AK13 run on Sr2As2O2Se3 in C2/m (remark: doubtful) finished: hole mass (harmonic mean over directions) = 0.356 m_e
DFT-r2SCAN run on B5As2P3 in R3m finished: hole mass (harmonic mean over directions) = 0.260 m_e
DFT-PBEsol run on MgZn3S2Te2 in R3m finished: hole mass (harmonic mean over directions) = 0.302 m_e, shear modulus (Hill average) = 20.30 GPa, Young's modulus (Hill average) = 54.11 GPa, elastic constant C11 = 86.77 GPa, elastic constant C12 = 35.72 GPa
DFT-PBEsol run on CaMgZnWO6 in R3 (remark: doubtful) finished: hole mass (harmonic mean over directions) = 3.238 m_e